Simulation summary

lithium orthoniobate (Pmn2_1) was studied in r2SCAN, of the electrons alone, at long wavelengths, where its n equals 1.753 and its birefringence Δn equals 0.061.

Within r2SCAN, of the electrons alone, at long wavelengths, germanium difluoride (P2_12_12_1) is found to have a n of 1.703 and a birefringence Δn of 0.047.

Within r2SCAN, of the electrons alone, at long wavelengths, CsNaZrO3 (I4mm) is found to have a n of 1.873 and a birefringence Δn of 0.078.

Within r2SCAN, of the electrons alone, at long wavelengths, LiNbO3-type ZnTiO3 (R3c) is found to have a n of 2.350 and a birefringence Δn of 0.145.

BaBr2O4 (C2/m) was studied in r2SCAN, of the electrons alone, at long wavelengths, where its n equals 1.869 and its birefringence Δn equals 0.341.

Within r2SCAN, of the electrons alone, at long wavelengths, cesium hexafluorozirconate (P-3m1) is found to have a n of 1.501 and a birefringence Δn of 0.025.

CdAl2O4 (I-4) was studied in r2SCAN, of the electrons alone, at long wavelengths, where its n equals 1.726 and its birefringence Δn equals 0.022.

Within r2SCAN, of the electrons alone, at long wavelengths, sodium hexafluoroantimonate (R-3) is found to have a n of 1.364 and a birefringence Δn of 0.004.

Within r2SCAN, of the electrons alone, LiBaBr3 (Cmcm) is found to have a n of 1.829 and a birefringence Δn of 0.020.

Within r2SCAN, of the electrons alone, rhombohedral BaTiO3 (R3m) is found to have a n of 2.292 and a birefringence Δn of 0.109. Experiment gives BaTiO3 (P4mm) a refractive index of 2.4 (average). Experiment gives BaTiO3 (phase not stated) a size of the birefringence of 0.056 (single crystal, at 546 nm, flux-grown, ferroelectric phase).

Y2Zr3O9 (P1) was studied in r2SCAN, of the electrons alone, at long wavelengths, where its n equals 2.120 and its birefringence Δn equals 0.047.

Within r2SCAN, of the electrons alone, at long wavelengths, Fr2NaAsI6 (Fm-3m) is found to have a n of 2.146 and a birefringence Δn of 0.000.

KIn(OH)4 (C2) was studied in r2SCAN, of the electrons alone, at long wavelengths, where its n equals 1.662 and its birefringence Δn equals 0.013.

Within r2SCAN, of the electrons alone, at long wavelengths, silver tetracyanoborate (P-43m) is found to have a n of 1.561 and a birefringence Δn of 0.000.

cesium arsenate (R3m) was studied in r2SCAN, of the electrons alone, at long wavelengths, where its n equals 1.664 and its birefringence Δn equals 0.018.

Within r2SCAN, of the electrons alone, at long wavelengths, SrB2C2 (I4/mcm) is found to have a n of 3.420 and a birefringence Δn of 1.104.